LiVOsSn (F-43m) / HSE06 / effective mass of electrons 0.64 m_0
BeHgCdSe3 (Imm2) / BLYP (remark: doubtful: the gap is so narrow that the bands may be inverted) / effective mass of electrons 0.04 m_0
Li2CdPbBr6 (R3) / PBEsol (remark: doubtful) / effective mass of electrons 0.61 m_0
Ga$_3$BP$_3$Bi (No. 38) / r2SCAN+D3(BJ) / effective mass of electrons 0.19 m_0
silver cadmium indium selenide AgCd$_2$InSe$_4$ (No. 8) / HSE06 / effective mass of electrons 0.10 m_0
yttrium scandium fluoride YScF$_6$ (No. 225) / HSE06 (remark: doubtful) / effective mass of electrons 1.80 m_0
La$_4$SeS$_3$Po$_2$ (No. 8) / r2SCAN / effective mass of electrons 0.61 m_0
CsPdO6Cl (P312) / LDA / effective mass of electrons 1.71 m_0
potassium iridium selenide KIrSe$_2$ (No. 164) / optB88-vdW / effective mass of electrons 0.38 m_0
KBrF$_2$ (No. 194) / BEEF-vdW / effective mass of electrons 1.12 m_0
CsKCa2P2 (P4mm) / SCAN / effective mass of electrons 0.31 m_0
sodium aluminum tin sulfide NaAlSnS$_4$ (No. 82) / r2SCAN / effective mass of electrons 0.49 m_0
Ga3Al4N7 (R3m) / r2SCAN / effective mass of electrons 0.26 m_0
Ba$_8$SiGe$_3$O$_{16}$ (No. 6) / r2SCAN+rVV10 / effective mass of electrons 0.44 m_0
TaVPt$_2$Al$_2$ intermetallic (No. 115) / HSEsol+SOC / effective mass of electrons 0.27 m_0
KLiGeF6 (P312) / LDA / effective mass of electrons 0.70 m_0